formula; space group; case; theory; result
strontium indium phosphide SrIn₂P₂; P2₁/m; -; r2SCAN+rVV10; "elastic stiffness constant C11 82.0 GPa; elastic stiffness constant C12 38.7 GPa; elastic stiffness constant C13 26.6 GPa; elastic stiffness constant C22 115 GPa; elastic stiffness constant C23 17.6 GPa; elastic stiffness constant C33 93.4 GPa"
Ni₂Ca₃Si₄O₁₄; C2/c; -; r2SCAN+U shifted to the HSE06 gap; "long-wavelength refractive index 1.84; high-frequency dielectric constant ε_∞ 3.37; refractive index at 589 nm 1.90; long-wavelength birefringence 0.101; 589 nm birefringence 0.132; threshold energy for direct absorption of 1 per micrometer 2.87 eV"
iron palladium phosphide FePdP₆; C2/m; -; r2SCAN; "minimum iron–phosphorus bond distance d_min 2.21 angstrom; distance between nearest phosphorus atoms 2.24 angstrom; minimum palladium–phosphorus bond distance d_min 2.35 angstrom"
rubidium plutonium tin telluride Rb₄Pu₃SnTe₈; R3̄m; 119Sn Mössbauer parameters; r2SCAN+rVV10; "isomer shift at Sn nuclei (CaSnO₃ or SnO₂ standard) 3.66 mm/s; ΔE_Q(Sn) 0.21 mm/s; EFG V_zz (Sn) -2.52 ×10²¹ V/m²; η_Q(Sn) 0.00"
C12H15ClO3; P21; -; r2SCAN+rVV10; ΔE(VB1–VB2) 0.01 eV
NiPdCuSn intermetallic; I4̄m2; -; r2SCAN; "400–700 nm absorption cross section per volume of a sphere in water in the small-particle limit 20 μm²/μm³; 700–1350 nm absorption cross section per volume of a sphere in water in the small-particle limit 6.4 μm²/μm³"
magnesium iridium indium silicide Mg₄Ir₂InSi; P6̄m2; -; r2SCAN; "R(450 nm) 44 %; R(550 nm) 50 %; R(633 nm) 56 %; R(650 nm) 56 %"
thallium iron sulfide Tl₂Fe₃S₄; Ibam; -; r2SCAN; "elastic stiffness constant C11 67.3 GPa; elastic stiffness constant C12 31.9 GPa; elastic stiffness constant C13 27.9 GPa; elastic stiffness constant C22 62.7 GPa; elastic stiffness constant C23 32.1 GPa; elastic stiffness constant C33 62.7 GPa"